DFT results

| formula | symmetry | theory | result |
|---|---|---|---|
| Zr2Mn2In | Cmmm | r²SCAN | bare plasma frequency ω_pl 3.59 eV; root-mean-square Fermi velocity 3.44 ×10⁵ m/s; ρ_0 × λ 14.4 ×10⁻¹⁶ Ω m²; minimum plasma frequency 2.36 eV; plasma frequency along the direction where it is highest 4.43 eV; resistivity × MFP along the best axis 10.3 ×10⁻¹⁶ Ω m² |
| tetragonal GaPt6Zr | P4/mmm | r²SCAN | avg. Bader charge (Zr) 1.96 e; avg. Bader charge (Pt) -0.49 e; avg. Bader charge (Ga) 0.95 e |
| trigonal RhFe2Ba3O9 | P-3m1 | r2SCAN+U | avg. Bader vol. (Ba) 20.7 Å^3; avg. Bader vol. (Fe) 7.7 Å^3; avg. Bader vol. (Rh) 9.6 Å^3; avg. Bader vol. (O) 12.1 Å^3 |
| tetragonal Ni2LaSbAs | P4/nmm | r²SCAN | nearest-neighbour Ni–As distance 2.40 Å; nearest-neighbour Ni–Sb distance 2.55 Å; nearest-neighbour La–As distance 3.19 Å |